DFT results

r²SCAN gives the Frank partial of interstitial type in InP in F-43m (Burgers vector 1/3⟨111⟩, line along ⟨110⟩, fault plane (111), lowest core structure found, dipole array with cores 21 Å apart) (remark: not checked against measurements) a minimum relative change in atomic Voronoi volume at the In core, relative to bulk of -9.2 % and a maximum Voronoi volumetric strain of an atom at the In core, relative to bulk of 10.2 %. r²SCAN gives the undissociated screw dislocation in cubic indium arsenide (InAs) in F-43m, #216 (Burgers vector 1/2⟨110⟩, line along ⟨110⟩, core structure: shuffle set, in the middle of a six-membered ring, dipole array with cores 21 Å apart) (remark: not checked against measurements) a minimum relative change in atomic Voronoi volume at the dislocation core, relative to bulk of -2.9 % and an upper limit of the per-atom Voronoi volume change with respect to the perfect crystal, core region of 1.1 %. r²SCAN predicts that the basal 30° Shockley partial in SiC in P63mc (4H polytype, Burgers vector 1/3⟨1-100⟩, line along ⟨11-20⟩, glide plane (0001), core structure: shuffle set, without the glide set's core column, dipole array with cores 17 Å apart) (remark: not checked against measurements) has a minimum relative change in atomic Voronoi volume at the C core, relative to bulk of -3.7 % and a maximum Voronoi volumetric strain of an atom at the C core, relative to bulk of 36.8 %. r²SCAN gives the undissociated screw dislocation in cubic germanium (Ge) in Fd-3m, #227 (Burgers vector 1/2⟨110⟩, line along ⟨110⟩, core structure: shuffle set, in the middle of a six-membered ring, dipole array with cores 19 Å apart) (remark: not checked against measurements) a minimum relative change in atomic Voronoi volume at the dislocation core, relative to bulk of -1.6 % and an upper limit of the per-atom Voronoi volume change with respect to the perfect crystal, core region of 1.5 %. r²SCAN predicts that the 30° basal-plane Shockley partial in hexagonal indium nitride (InN) in P63mc, #186 (Burgers vector 1/3⟨1-100⟩, line along ⟨11-20⟩, glide plane (0001), core structure: glide set, unreconstructed, dipole array with cores 17 Å apart) (remark: not checked against measurements) has a minimum relative change in atomic Voronoi volume at the N core, relative to bulk of -3.8 % and a maximum Voronoi volumetric strain of an atom at the N core, relative to bulk of 15.7 %. r²SCAN predicts that the interstitial-type Frank partial dislocation in cubic aluminum arsenide (AlAs) in F-43m, #216 (Burgers vector b = 1/3⟨111⟩, dislocation line ∥ ⟨110⟩, stacking fault plane (111), most stable core found, periodic dipole array, core–core distance 19 Å) (remark: not checked against measurements) has a minimum relative change in atomic Voronoi volume at the As core, relative to bulk of -11.6 % and a maximum Voronoi volumetric strain of an atom at the As core, relative to bulk of 11.8 %. RPBE predicts that the 1/2⟨110⟩ pure edge dislocation in cubic nickel (Ni) in Fm-3m, #225 (slip vector 1/2⟨110⟩ on (111), line sense along ⟨112⟩, dipole configuration with 22 Å between the two cores) (remark: not checked against measurements) has a minimum relative change in atomic Voronoi volume at the dislocation core, relative to bulk of -3.0 %, an upper limit of the per-atom Voronoi volume change with respect to the perfect crystal, core region of 6.7 % and a 25%-to-75% width of the edge component of the disregistry of 9.8 Å. GGA-PBEsol predicts that the 1/2⟨111⟩ 71° mixed dislocation in W in Im-3m (Burgers vector 1/2⟨111⟩, line along ⟨111⟩, glide plane (110), dipole array with cores 22 Å apart) (remark: not checked against measurements) has a minimum relative change in atomic Voronoi volume at the dislocation core, relative to bulk of -5.0 %, an upper limit of the per-atom Voronoi volume change with respect to the perfect crystal, core region of 13.2 % and a 25%-to-75% width of the edge component of the disregistry of 5.2 Å. r²SCAN gives the intrinsic Frank partial in cubic boron arsenide (BAs) in F-43m, #216 (Burgers vector 1/3⟨111⟩, line along ⟨110⟩, fault plane (111), core structure: 5/7 ring, with every atom fourfold, dipole array with cores 14 Å apart) (remark: not checked against measurements) a minimum relative change in atomic Voronoi volume at the B core, relative to bulk of -16.2 % and a maximum Voronoi volumetric strain of an atom at the B core, relative to bulk of 11.1 %. GGA-PBEsol predicts that the 1/2⟨111⟩ dislocation of screw character in cubic molybdenum (Mo) in Im-3m, #229 (b = 1/2⟨111⟩, line direction ⟨111⟩, dislocation dipole array with core separation 24 Å) (remark: not checked against measurements) has a minimum relative change in atomic Voronoi volume at the dislocation core, relative to bulk of -0.2 % and an upper limit of the per-atom Voronoi volume change with respect to the perfect crystal, core region of 3.4 %. GGA-PBEsol gives the 1/2⟨110⟩ pure edge dislocation in cubic silver (Ag) in Fm-3m, #225 (slip vector 1/2⟨110⟩ on (111), line sense along ⟨112⟩, dipole configuration with 25 Å between the two cores) (remark: not checked against measurements) a minimum relative change in atomic Voronoi volume at the dislocation core, relative to bulk of -2.1 %, an upper limit of the per-atom Voronoi volume change with respect to the perfect crystal, core region of 5.8 % and a 25%-to-75% width of the edge component of the disregistry of 12.9 Å.